loss of one H atom from adsorbed HCOOH to the Ir(111) surface, leaving HCOO* and H*, at a PF₃ precoverage of 2.9 per nm², slab cell with a surface area of 1.03 nm² by harmonic transition-state theory on r2SCAN+rVV10//rev-vdW-DF2 (remark: the same calculation in rev-vdW-DF2 missed its lab check on clean surfaces' barriers) -> log10(k_1/s⁻¹), forward step, T = 200 °C 10.0, log10(k_1/s⁻¹), forward step, T = 300 °C 10.5, log10(k_1/s⁻¹), forward step, T = 400 °C 10.9, log10 of the backward rate constant in site⁻¹ s⁻¹ at 300 °C and unit coverages 4.1
the reaction RhO(MeCp)* → Rh(MeCp)* + O* on Rh(100) by harmonic transition-state theory on RPBE//rev-vdW-DF2 (remark: a bond is so stretched that an adsorbate may be little more than its pieces) -> log10(k_1/s⁻¹), forward step, T = 200 °C 7.8, log10(k_1/s⁻¹), forward step, T = 300 °C 8.6, log10(k_1/s⁻¹), forward step, T = 400 °C 9.1